DFT results

formula	symmetry	case	measured	theory	result
Cd2Pb2SeTe3	Pm, #6	-	-	SevenNet-0 (machine-learned potential)	G_VRH 3.56 GPa; modulus of elasticity (Hill average) 10.19 GPa; ν_H 0.432; aggregate compressional wave velocity V_P 2.143 km/s; aggregate shear-wave velocity V_S 0.743 km/s; Debye temperature from elastic constants 76.56 K
PbSe2Sr	P4/mmm, #123	-	-	r2SCAN	atomic volume 30.2 A^3/atom
elpasolite Br6Cs2LiY	-	-	band gap = 5.7 eV	GW (G0W0 from r2SCAN)	calculated energy gap 6.85 eV
ordered Sc0.5Al0.5N	P4/mmm, #123	-0.8% (001) biaxial strain	-	PBEsol	calculated energy gap 0.57 eV
BaMgOSr2	P4/mmm, #123	-	-	HSE06	atomic volume 31.7 A^3/atom
LuOs2Si2	I4/mmm	-	-	LDA	near-Fermi-level density of states (DOS, window half-width ≈ 0.4 eV) 0.571 states/eV per atom
Ge2V	P6222, #180	with the lattice vectors of TiGe2	-	HSE06	calculated energy gap 0.00 eV
PtTi3Zn2	P-3m1, #164	-	-	SOGGA11	near-Fermi-level density of states (DOS, window half-width ≈ 0.2 eV) 1.310 states/eV per atom